HSE06 predicts that I on Te's site in rhombohedral Bi2Te3 (space group R-3m) (on the 3a site with 6 Bi neighbours at a mean 3.27 Å, with the pure elements as reservoirs) (remark: not checked against measurements) has a ΔHf (EF = E_VBM + Eg/2) of -0.17 eV, an equilibrium charge state for a mid-gap Fermi level of 1 e and a defect formation energy of the +1 charge state for EF at the valence band edge of -0.60 eV.
r²SCAN+rVV10 gives a neutral N atom on Si's site in clean Si(001)-(2×1) with a top layer of Sb (surface supercell of 2.36 nm²) a mean N–host bond distance at a ninth-layer site of 1.84 Å.
RPBE ΔSCF on r²SCAN+rVV10 geometries predicts that a surface Si atom (bonded to 4 Ni and Si, and to Ru of the adsorbate; 0.2 Å above the adsorbate-free surface's top heavy atom; one of 2 alike) beside intact adsorbed Ru(EtCp)2 on bare NiSi(010), in the setting Pnma, whose b is the shortest axis (coverage 0.44 per nm²) (remark: its lab check passed, but had no case like this; the thin slab distorts; the surface is metastable, as it has a lower form; partly dissociated, with a bond stretched by over 18%) has an EB(Si 2p3/2) (EF = 0, calibrated to one experimental line) of 99.20 eV and a ΔBE(Si 2p3/2) vs. the substrate peak of -0.47 eV.
optB88-vdW on rev-vdW-DF2 geometries gives an ordered monolayer of the phosphonic acid C2H7O3P (R-PO(OH)2 → RPO3H* + ½ H2, R = ethyl) on bare RuAl(110) surface (3.19 molecules/nm², 2 per cell) (remark: this kind of calculation missed its lab check; r2SCAN+rVV10's magnetism here may be an artefact; such changes were mostly too negative; noisy by about 0.05 eV) an overlayer-induced change in work function ΔW of -1.47 eV.
dielectric-dependent r²SCAN hybrid on r²SCAN geometries gives nickel interstitial at the 90° Shockley partial in Ge (space group Fd-3m) (Burgers vector 1/6⟨112⟩, line along ⟨110⟩, glide plane (111), core structure: glide set, with the double-period reconstruction, one defect per 16.1 Å of line) (remark: the same calculation in r2SCAN missed its lab check in Si; an electronic state is unsure) an Eb to the dislocation (q = 0, Eb > 0 attractive) of 0.68 eV.
LDA + Kubo-Greenwood on PBEsol geometries gives chemical (antisite) disorder in VSi₂ (space group P6₂22) (long-range order 0.76, with 1 for full order and 0 for random, initialized ferromagnetically, frozen ions, averaged over crystal directions) (remark: not checked against measurements; the host has few or slow carriers, so it may be off severalfold) a spin-up residual resistivity (spin parallel to the initial moments) of 410 uOhm cm and a ρ0↓ (↓ = spin antiparallel to the starting moments) of 410 uOhm cm.
r2SCAN gives Os migration by the vacancy mechanism in Ti5Si3 (space group P63/mcm) (on Ti's site, paired with a vacancy of Ti, rich limits set by the pure elements or spontaneous vacancies, ignoring other compounds) (remark: this method missed its lab check; diffusion in real samples may be far faster) an Ea for diffusion, equilibrium cv, Ti-rich of 6.12 eV and an Ea for diffusion, equilibrium cv, Si-rich of 4.81 eV.
LDA predicts that wurtzite ZnS with Ca on 25% of the cation sites (stress-free, one quasi-random Zn36Ca12S48 cell, uniform polarization reversal through the layered hexagonal structure) (remark: the same calculation in r2SCAN+rVV10 missed its lab check; real films switch at far lower fields) has an intrinsic coercive field from max. dE/dP along the path, forward switching of 25.9 MV/cm and an Ec,int from the path's maximum slope, backward direction of 24.0 MV/cm.